Calculated properties

1. ferroelectric orthorhombic HfO2, O self-interstitial next to Ti incorporated on the Hf sublattice, charge -1, spin 1/2, about C1 symmetry, nucleus: O with 2 Hf at 2.02 to 2.10 Å and 1 Ti at 2.14 Å, 4.0 Å from the atom with the most spin: PBEsol on HSE06 geometries (remark: this charge is never the stable one; the electron may be partly the host's own) ¹⁷O A_iso -4.61 MHz, uniaxial hyperfine constant b of the oxygen-17 nucleus (A∥ = a + 2b) -8.63 MHz, nuclear quadrupole coupling constant of ¹⁷O 2.03 MHz, ∫(ρ↑ − ρ↓) dV over the atom's Voronoi cell 0.053 electrons
2. tetragonal SrTiO3 (space group I4/mcm), Tc incorporated on the Ti sublattice, charge +1, spin 1, about C1 symmetry, nucleus: O with 1 Tc at 1.94 Å, 1 Ti at 2.02 Å and 2 Sr at 2.69 to 2.74 Å, 1.94 Å from the atom with the most spin: r2SCAN on HSE06 geometries (remark: some of the distortion may be the host's own; in a test radical the isotropic part was over 25% off the all-electron value) ¹⁷O A_iso -2.75 MHz, uniaxial hyperfine constant b of the oxygen-17 nucleus (A∥ = a + 2b) -5.41 MHz
3. quartz (SiO2) (space group P3221), Sn incorporated on the Si sublattice next to Sn incorporated on the Si sublattice, charge -1, spin 1/2, about C1 symmetry, nucleus: O with 1 Si at 1.59 Å and 1 Sn at 1.95 Å, 3.57 Å from the atom with the most spin: DFT-HSE06 (remark: a lower, rearranged state exists) ¹⁷O A_iso -85.2 MHz, uniaxial hyperfine constant b of the oxygen-17 nucleus (A∥ = a + 2b) -6.13 MHz, nuclear quadrupole coupling constant of ¹⁷O -5.22 MHz, EFG asymmetry parameter η 0.39, ∫(ρ↑ − ρ↓) dV over the atom's Voronoi cell 0.059 electrons, l = 0 projected spin population in the atom's PAW sphere 0.010 electrons
4. corundum (Al2O3), O self-interstitial next to Y incorporated on the Al sublattice, charge +2, spin 1, about C1 symmetry, nucleus: O with 4 Al at 1.87 to 1.99 Å, 2.48 Å from the atom with the most spin: r2SCAN on HSE06 geometries (remark: in a test radical the isotropic part was over 25% off the all-electron value) ¹⁷O A_iso -6.28 MHz, uniaxial hyperfine constant b of the oxygen-17 nucleus (A∥ = a + 2b) -7.02 MHz
5. monoclinic ZrO2, N incorporated on the O sublattice next to N incorporated on the O sublattice, charge -1, spin 1/2, on the O site with 4 Zr at a mean 2.21 Å and the O site with 4 Zr at a mean 2.21 Å, about Ci symmetry, nucleus: O with 3 Zr at 2.05 to 2.17 Å, 3.01 Å from the atom with the most spin, mean of 2 alike: PBEsol on HSE06 geometries (remark: this charge is never the stable one) ¹⁷O A_iso -1.28 MHz, uniaxial hyperfine constant b of the oxygen-17 nucleus (A∥ = a + 2b) -2.18 MHz, nuclear quadrupole coupling constant of ¹⁷O -0.51 MHz, ∫(ρ↑ − ρ↓) dV over the atom's Voronoi cell 0.015 electrons
6. HfZrO4 (space group Pc), F on O's site next to Sc on Hf's site, polar orthorhombic phase, Hf and Zr in alternate (001) planes, charge +1, spin 1/2, on the O site with 2 Hf and 1 Zr at a mean 2.11 Å, about C1 symmetry, nucleus: O with 1 Hf at 2.02 Å, 1 Zr at 2.13 Å and 1 Sc at 2.14 Å, 2.78 Å from the atom with the most spin: DFT-HSE06 (remark: a lower, rearranged state exists) ¹⁷O A_iso -4.32 MHz, uniaxial hyperfine constant b of the oxygen-17 nucleus (A∥ = a + 2b) -4.04 MHz, nuclear quadrupole coupling constant of ¹⁷O 1.77 MHz, EFG asymmetry parameter η 0.76, ∫(ρ↑ − ρ↓) dV over the atom's Voronoi cell 0.021 electrons, l = 0 projected spin population in the atom's PAW sphere 0.001 electrons
7. MgO, Sc incorporated on the Mg sublattice, charge 0, spin 1/2, about D4h symmetry, nucleus: O with 5 Mg at 2.02 to 2.11 Å and 1 Sc at 2.21 Å, 2.21 Å from the atom with the most spin, mean of 4 alike: DD-PBE0 on HSE06 geometries ¹⁷O A_iso 1.04 MHz, uniaxial hyperfine constant b of the oxygen-17 nucleus (A∥ = a + 2b) -4.32 MHz, nuclear quadrupole coupling constant of ¹⁷O -0.76 MHz, ∫(ρ↑ − ρ↓) dV over the atom's Voronoi cell 0.040 electrons
8. argutite (GeO2), Tc incorporated on the Ge sublattice, charge -1, spin 1, about D2h symmetry, nucleus: O with 2 Ge at 1.84 Å and 1 Tc at 2.00 Å, 2.0 Å from the atom with the most spin, mean of 2 alike: DFT-HSE06 ¹⁷O A_iso 4.29 MHz, uniaxial hyperfine constant b of the oxygen-17 nucleus (A∥ = a + 2b) -2.78 MHz, nuclear quadrupole coupling constant of ¹⁷O 7.16 MHz, EFG asymmetry parameter η 0.38, ∫(ρ↑ − ρ↓) dV over the atom's Voronoi cell 0.068 electrons, l = 0 projected spin population in the atom's PAW sphere -0.001 electrons
9. 4H-SiC (space group P63mc), Si on C's site next to interstitial O, 4H polytype, charge -1, spin 1/2, on the hexagonal site of C, about Cs symmetry, nucleus: O with 4 Si at 1.82 to 1.90 Å, part of the defect, 1.82 Å from the atom with the most spin: DFT-HSE06 (remark: this charge is never the stable one) ¹⁷O A_iso -85.8 MHz, uniaxial hyperfine constant b of the oxygen-17 nucleus (A∥ = a + 2b) -24.8 MHz, nuclear quadrupole coupling constant of ¹⁷O -5.05 MHz, EFG asymmetry parameter η 0.18, ∫(ρ↑ − ρ↓) dV over the atom's Voronoi cell 0.141 electrons, l = 0 projected spin population in the atom's PAW sphere 0.010 electrons
10. cubic Y2O3, vacancy on the O sublattice next to Si incorporated on the Y sublattice, charge 0, spin 1/2, on the Y site with 6 O at a mean 2.28 Å, about C1 symmetry, nucleus: O with 3 Y at 2.17 to 2.20 Å, 3.36 Å from the atom with the most spin: r2SCAN on HSE06 geometries (remark: this charge is never the stable one; in a test radical the isotropic part was over 25% off the all-electron value) ¹⁷O A_iso -7.52 MHz, uniaxial hyperfine constant b of the oxygen-17 nucleus (A∥ = a + 2b) -1.81 MHz
11. hafnon (HfSiO4), Ti incorporated on the Hf sublattice next to P incorporated on the Si sublattice, charge 0, spin 1/2, about C2v symmetry, nucleus: O with 1 Si at 1.62 Å, 1 Hf at 2.10 Å and 1 Ti at 2.14 Å, 2.14 Å from the atom with the most spin, mean of 2 alike: DD-PBE0 on HSE06 geometries ¹⁷O A_iso 1.89 MHz, uniaxial hyperfine constant b of the oxygen-17 nucleus (A∥ = a + 2b) -1.62 MHz, ∫(ρ↑ − ρ↓) dV over the atom's Voronoi cell 0.009 electrons
12. wurtzite ZnO (space group P63mc), Rh on Zn's site, charge +2, spin 1/2, about Cs symmetry, nucleus: O with 3 Zn at 2.02 to 2.03 Å and 1 Rh at 2.05 Å, 2.05 Å from the atom with the most spin: DD-PBE0 on HSE06 geometries ¹⁷O A_iso -1.14 MHz, uniaxial hyperfine constant b of the oxygen-17 nucleus (A∥ = a + 2b) -1.95 MHz, nuclear quadrupole coupling constant of ¹⁷O -4.32 MHz, ∫(ρ↑ − ρ↓) dV over the atom's Voronoi cell 0.002 electrons
13. zircon-type ZrSiO4, vacancy on the O sublattice, charge +1, spin 1/2, about Cs symmetry, nucleus: O with 1 Si at 1.63 Å and 2 Zr at 2.16 to 2.23 Å, 3.51 Å from the atom with the most spin, mean of 2 alike: r2SCAN on HSE06 geometries (remark: this charge is never the stable one; in a test radical the isotropic part was over 25% off the all-electron value) ¹⁷O A_iso -6.14 MHz, uniaxial hyperfine constant b of the oxygen-17 nucleus (A∥ = a + 2b) -2.69 MHz
14. cassiterite (SnO2), Cr incorporated on the Sn sublattice, charge +1, spin 1/2, about D2h symmetry, nucleus: O with 1 Cr at 1.89 Å and 2 Sn at 2.15 Å, 1.89 Å from the atom with the most spin, mean of 2 alike: DD-PBE0 on HSE06 geometries (remark: the ground state is unsure) ¹⁷O A_iso 3.21 MHz, uniaxial hyperfine constant b of the oxygen-17 nucleus (A∥ = a + 2b) 3.90 MHz, nuclear quadrupole coupling constant of ¹⁷O 4.77 MHz, ∫(ρ↑ − ρ↓) dV over the atom's Voronoi cell -0.052 electrons
15. beta-Ga2O3 (space group C2/m), Ca on Ga's site next to F on O's site, charge +1, spin 1/2, on the O site with 3 Ga at a mean 1.91 Å and the Ga site with 6 O at a mean 2.00 Å, about C1 symmetry, nucleus: O with 3 Ga at 1.84 to 1.97 Å, 2.79 Å from the atom with the most spin: PBEsol on HSE06 geometries ¹⁷O A_iso -10.7 MHz, uniaxial hyperfine constant b of the oxygen-17 nucleus (A∥ = a + 2b) -18.3 MHz, nuclear quadrupole coupling constant of ¹⁷O 3.15 MHz, ∫(ρ↑ − ρ↓) dV over the atom's Voronoi cell 0.117 electrons
16. rutile TiO2 (space group P42/mnm), Cr on Ti's site, charge +1, spin 1/2, about C1 symmetry, nucleus: O with 1 Cr at 1.91 Å and 2 Ti at 1.96 to 1.99 Å, 1.91 Å from the atom with the most spin: PBEsol on HSE06 geometries ¹⁷O A_iso 2.87 MHz, uniaxial hyperfine constant b of the oxygen-17 nucleus (A∥ = a + 2b) -5.04 MHz, nuclear quadrupole coupling constant of ¹⁷O -2.60 MHz, ∫(ρ↑ − ρ↓) dV over the atom's Voronoi cell 0.009 electrons
17. A-La2O3, Mn incorporated on the La sublattice, charge -1, spin 5/2, about C3v symmetry, nucleus: O with 5 La at 2.43 to 2.81 Å, 3.4 Å from the atom with the most spin, mean of 3 alike: r2SCAN on HSE06 geometries (remark: in a test radical the isotropic part was over 25% off the all-electron value) ¹⁷O A_iso -1.10 MHz, uniaxial hyperfine constant b of the oxygen-17 nucleus (A∥ = a + 2b) -0.53 MHz